Simulation summary

When silicon at the Σ13 (510)[001] symmetric tilt boundary of body-centered cubic W (one segregated atom for every 0.77 nm² of boundary) is calculated with r2SCAN meta-GGA (remark: not checked against measurements), the free surface segregation energy E_seg (bulk W substitutional reference, most stable site on either fracture surface, exothermic negative) is -2.94 eV.

When aniline adsorbed on β-Si3N4(0001) with 6.0 Cl and 6.0 NH per nm² (intact molecule, surface coverage 0.67 nm^-2) is calculated with r²SCAN+rVV10, the smallest interatomic distance between non-bonded adsorbate H and surface Cl atoms is 2.90 Å.

We ran r2SCAN meta-GGA on lithium replacing aluminum (LiAl) in α-Al2O3 (μ_tot(q = +1) = 1 μB, μ_tot(q = 0) = 0 μB) (remark: the spin is unsure; such energies were too low in their lab check) and found that its E_em^vert (e⁻ capture, initial q = +1) is 5.70 eV and its vertical photoionization energy for hole emission from charge state +1 is 1.45 eV.

When a pair made of a lanthanum-site vacancy and silicon replacing aluminum (VLa–SiAl) in rhombohedral LaAlO3 (charge -2, atom: Si with 6 O at 1.79 to 1.85 Å, part of the defect) is calculated with r2SCAN meta-GGA, the Si Bader charge q (ground state) is 3.22 e.

We ran r2SCAN meta-GGA on a Ga dangling bond (backed by two As and one O) with added OH near the interface of Al2O3 on cation-terminated In0.5Ga0.5As(001) (in In0.5Ga0.5As, 0.3 Å from the lower cation-terminated In0.5Ga0.5As(001)/Al2O3 interface (no. 2)) (remark: one site in one model; the site was built around H, so may be tight; a lower structure may be missing; the passivant also bonds to other atoms; not checked against measurements) and found that its ΔE_rxn for passivation against O2 and H2 molecules at a mid-gap E_F of In0.5Ga0.5As (negative exothermic) is -3.25 eV and its passivation energy E_pass (H2O in, 1/2 H2 out, negative = exothermic) at midgap Fermi level of In0.5Ga0.5As is -0.77 eV.

When an N atom (bonded to N and O, and to Co of the surface) of intact adsorbed N2O on pristine cobalt (0001) substrate (adsorbed at a surface density of 1.19 × 10¹⁴ per cm²) is calculated with RPBE ΔSCF on r²SCAN+rVV10 geometries (remark: not checked against measurements; at best metastable, as a reacted form is lower), the core-level N 1s binding-energy shift (relative to N bonded to N and O in gaseous N2O, after adding the adsorbate-free surface's work function) is -8.18 eV.

When a pair made of a nitrogen-site vacancy and germanium replacing aluminum (VN–GeAl) in wurtzite AlN (P63mc) (charge -1, spin 1/2, about Cs symmetry, nucleus: N with 3 Al at 1.87 to 1.90 Å and 1 Ge at 2.01 Å, 4.37 Å from the atom with the most spin, mean of 2 alike) is calculated with HSE06 hybrid DFT (remark: this charge is never the stable one), the p contribution to the site's PAW-sphere spin magnetisation is 0.015 electrons.

When an ordered monolayer of the sulfonic acid C4H10O3S (R-SO3H → RSO3* + ½ H2, R = butyl) on pristine (110) facet of Ta (2-molecule cell, 5.21 molecules/nm²) is calculated with optB88-vdW on rev-vdW-DF2 geometries (remark: this kind of calculation missed its lab check; such changes were mostly too negative; noisy by about 0.05 eV), the work function change upon coating is -2.65 eV.